Simulation summary

DFT-r2SCAN run on ScNbRu2 (Pmma, #51) finished: DOS at EF = 0.28 per eV per atom
r2SCAN+U run on vanadium sesquioxide (V2O3) (P-1, #2) finished: conduction-band effective mass = 13.00 m_0
DFT-HSE06 run on Na2SbAsTe4 (P2/m, #10) finished: calculated lowest direct bandgap = 1.32 eV, bandgap calculated with spin–orbit coupling (SOC) = 0.79 eV, calculated minimum vertical band gap in the presence of SOC = 1.21 eV
r2SCAN shifted to the HSE06 gap run on Cu3In2GaSe6 (C2, #5) finished: calculated optical absorption onset relative to Eg = 0.03 eV, direct absorption onset at α = 10 μm⁻¹ = 2.17 eV, α_dir(589 nm) = 9.4 per μm, maximum theoretical PV efficiency for a 0.5-micrometer-thick absorber (direct absorption only) = 30.0 %
DFT-r2SCAN run on Ti6IrBi (Pm-3, #200) finished: bare plasma frequency ωpl = 2.08 eV, square root of the mean-square Fermi velocity = 1.60 ×10⁵ m/s, figure of merit ρ0λ = 20.2 ×10⁻¹⁶ Ω m²
DFT-r2SCAN run on CrPdPt2 (P4/mmm, #123) finished: DOS at EF = 1.22 per eV per atom
DFT-HSE06 run on Ba2ZrS4 (Pnma, #62) finished: calculated energy band gap = 3.23 eV
DFT-r2SCAN run on Nb9Te8 (P1) finished: 4d orbital population per Nb atom (occupied states) = 4.3, occupied Nb 4d band centre relative to EF = -2.28 eV, 5s orbital population per Te atom (occupied states) = 1.7, occupied Te 5s band centre relative to EF = -12.08 eV, 5p orbital population per Te atom (occupied states) = 4.2, occupied Te 5p band centre relative to EF = -3.80 eV
DFT-r2SCAN run on YCo2RhSi2 (Imma, #74) finished: unscreened Drude plasma energy = 2.77 eV, lowest principal unscreened plasma frequency = 1.88 eV, lowest plasmon excitation energy = 18.89 eV, −ε′/ε″ (633 nm) = 0.03, αs (opaque sample) = 46 %, visible light transmission (VLT) through a 10 nm film = 28 %
r2SCAN+U run on La4Mn3TiO12 (P-1, #2) finished: K/G = 2.29, longitudinal sound velocity vL = 6.15 km/s, shear wave velocity = 3.23 km/s, mean sound speed = 3.62 km/s, characteristic Debye temperature Θ = 464 K, lower limit of lattice thermal conductivity = 1.3 W/mK
r2SCAN+U run on Bi2CoAlO6 (R3) finished: average Bader volume of Bi = 16.3 Å3, average Bader volume of Al = 3.2 Å3, average Bader volume of Co = 7.2 Å3, average Bader volume of O = 11.3 Å3
DFT-r2SCAN run on TbNi4Au (F-43m, #216) finished: terbium electric field gradient (Vzz) = 0.00 ×10²¹ V/m², nickel electric field gradient (Vzz) = 0.22 ×10²¹ V/m², EFG asymmetry parameter η at the Ni site = 0.00, Ni quadrupolar coupling constant CQ (absolute value) = 0.880 MHz, frequency of the uppermost Ni NQR line = 0.440 MHz, gold electric field gradient (Vzz) = 0.00 ×10²¹ V/m²
DFT-r2SCAN run on ZrAl2B6 (P6/mmm) finished: Zr 4d PDOS at EF (states/eV/Zr atom) = 0.48, Al 3p PDOS at EF (states/eV/Al atom) = 0.048, B 2p PDOS at EF (states/eV/B atom) = 0.10
r2SCAN+rVV10 run on Mg2RhBi2 (I41/amd) finished: DOS at the Fermi level (SOC included) = 0.42 per eV per atom
DFT-r2SCAN run on CoNi2 (P21/m, #11) (remark: metallic, and in good metals electrons carry most of the heat) finished: K/G = 2.43, longitudinal sound velocity vL = 6.11 km/s, shear wave velocity = 3.15 km/s, mean sound speed = 3.52 km/s, characteristic Debye temperature Θ = 478 K, lower limit of lattice thermal conductivity = 1.4 W/mK
DFT-r2SCAN run on MgNi2In (P63/mmc, #194) finished: DOS at EF = 0.60 per eV per atom
DFT-r2SCAN run on Ba2Sr3InAl5 (P-6m2, #187) (remark: metallic, and in good metals electrons carry most of the heat) finished: K/G = 1.84, longitudinal sound velocity vL = 3.75 km/s, shear wave velocity = 2.10 km/s, mean sound speed = 2.34 km/s, characteristic Debye temperature Θ = 222 K, lower limit of lattice thermal conductivity = 0.45 W/mK
DFT-r2SCAN run on V4Ir5Zn (P4/mmm) finished: V 3d PDOS at EF (states/eV/V atom) = 0.98, Ir 5d PDOS at EF (states/eV/Ir atom) = 0.37, Zn 3d PDOS at EF (states/eV/Zn atom) = 0.013
DFT-r2SCAN run on RhZnAl3 (P21/c) finished: formation energy = -0.50 eV/atom
DFT-r2SCAN run on CuAuZn6 (P-1, #2) finished: average Bader volume of Cu = 14.5 Å3, average Bader volume of Au = 21.2 Å3, average Bader volume of Zn = 13.3 Å3
r2SCAN+U+rVV10 run on MnH10C8O12 (P-1, #2) finished: K/G = 1.95, longitudinal sound velocity vL = 5.15 km/s, shear wave velocity = 2.84 km/s, mean sound speed = 3.17 km/s, characteristic Debye temperature Θ = 450 K, lower limit of lattice thermal conductivity = 1.4 W/mK
DFT-r2SCAN run on La3Ag4In4 (Immm, #71) finished: shortest Ag–In bond length = 2.81 angstrom, shortest La–Ag bond length = 3.32 angstrom, shortest La–In bond length = 3.34 angstrom
r2SCAN+rVV10 run on K3AgAu2Cl9 (P-3m1, #164) finished: spectral position of the reflectivity minimum = 440 nm, R at the reflectance dip = 2 %
r2SCAN+rVV10 run on La6SbAs3S2 (C2/m) finished: 5d orbital population per La atom (occupied states) = 2.0, 4f orbital population per La atom (occupied states) = 0.2, occupied La 4f band centre relative to EF = -2.19 eV, 5s orbital population per Sb atom (occupied states) = 1.4, occupied Sb 5s band centre relative to EF = -9.02 eV, 5p orbital population per Sb atom (occupied states) = 3.6
DFT-r2SCAN run on Sc2MgHf (R3m, #160) finished: bare plasma frequency ωpl = 2.28 eV, square root of the mean-square Fermi velocity = 2.15 ×10⁵ m/s, figure of merit ρ0λ = 23.0 ×10⁻¹⁶ Ω m², smallest principal plasma frequency = 1.14 eV, largest principal value of ωp = 2.67 eV, ρλ along the most favorable axis = 17.4 ×10⁻¹⁶ Ω m²
DFT-r2SCAN run on CePdSn (Pnma) finished: palladium electric field gradient (Vzz) = 6.24 ×10²¹ V/m², EFG asymmetry parameter η at the Pd site = 0.36, Pd quadrupolar coupling constant CQ (absolute value) = 99.5 MHz, frequency of the uppermost Pd NQR line = 29.2 MHz, tin electric field gradient (Vzz) = 9.57 ×10²¹ V/m², EFG asymmetry parameter η at the Sn site = 0.05
DFT-HSE06 run on calcium indium sulfide (CaIn2S4) (Imma, #74) finished: calculated energy band gap = 1.38 eV; vs experimental value: CaIn2S4 (Fd-3m): band gap 1.98 eV
r2SCAN+rVV10 run on LiEuBr4 (I41/a, #88) finished: average Bader volume of Li = 3.9 Å3, average Bader volume of Eu = 18.2 Å3, average Bader volume of Br = 36.1 Å3
DFT-r2SCAN run on Pt3AgAu2 (P-3m1) finished: mean atomic volume = 16.2 Å^3/atom
DFT-r2SCAN run on K2SnF6·H2O (Fddd, #70) finished: calculated lowest direct bandgap = 5.18 eV, bandgap calculated with spin–orbit coupling (SOC) = 5.19 eV
DFT-r2SCAN run on BaAl11 (I41/amd, #141) finished: σ_abs/V for a small spherical nanoparticle in water at λ = 400–700 nm = 5.7 μm²/μm³, σ_abs/V for a small spherical nanoparticle in water at λ = 700–1350 nm = 1.3 μm²/μm³
r2SCAN shifted to the HSE06 gap run on Na4MgTeO6 (C2, #5) finished: direct absorption onset at α = 1 μm⁻¹ = 4.98 eV, calculated optical absorption onset relative to Eg = 0.38 eV, direct absorption onset at α = 10 μm⁻¹ = 5.41 eV, α_dir(589 nm) = 0.00 per μm, maximum theoretical PV efficiency for a 0.5-micrometer-thick absorber (direct absorption only) = 0.0 %